Al2PAs (Pm, monoclinic) by HSEsol → calculated E_gap 1.82 eV
TaNb4N5 (P-6m2, hexagonal), +1% axial strain in the [11-20] direction by GGA-PBEsol → calculated E_gap 0.00 eV
SmRuSi (P4/nmm), +1.6% biaxial strain in the (001) plane by LDA (VWN) → calculated E_gap 0.00 eV
CdZnI4, nanosheet by rSCAN → calculated E_gap 2.60 eV
MgZnGa4O8 (F-43m, cubic) by LDA → calculated E_gap 2.59 eV [expt.: Zn0.5Mg0.5Ga2O4 (alloy, spinel, Fd-3m): optical gap = 4.75 eV (single crystal, optical absorption)]
CdHgS2 (Cm, monoclinic) by r²SCAN → calculated E_gap 0.65 eV
Mo2SSe3 (P-3m1, trigonal), P-3m1 configuration, 5% heteroatomic pairs by HSE06 → calculated E_gap 0.90 eV
Sc2GaN3 (P-3m1, trigonal) by HSEsol → calculated E_gap 1.82 eV
GeSi2N4 (R3m) by HSE06 → calculated E_gap 3.90 eV
Na2TaNbO6 (R3, rhombohedral), pressurized to 4 GPa by HSE06@PBE → calculated E_gap 4.77 eV
LiFePO4 (Pnma), +1.6% biaxial strain in the (100) plane by HSE03 (remark: not the ground state) → calculated E_gap 3.76 eV
SnS (Pnma, orthorhombic) by HSE06 → calculated E_gap 1.06 eV [expt.: band gap = 1.1 eV (orthorhombic, approximate)]
elpasolite Cs2NaYCl6, lattice fixed to that of Cs2NaLaCl6 by GGA-PBE → calculated E_gap 5.11 eV
BaCu2SnSe4 (Ama2, orthorhombic) by HSEsol → calculated E_gap 1.36 eV [expt.: band gap = 1.72 eV (orthorhombic)]
GeSiCSn (P3m1, trigonal), (0001) biaxial strain, ε∥ = +2.4%, ε⊥ = 0 by HSE06 (remark: doubtful: the step to a band edge, which was taken from another method's bands, may not hold here) → calculated E_gap 0.00 eV
Cs2ReCl6 (Fm-3m) by RPBE → calculated E_gap 1.38 eV